DFT results

At the PBEsol level, randomly placed V atoms on Ru sites in Ru (P63/mmc) (12.0 per 100 lattice sites) shows a typical distance from V to the nearest V of 2.72 Å, a typical distance from V to the nearest Ru of 2.57 Å and a typical distance from Ru to the nearest Ru of 2.61 Å.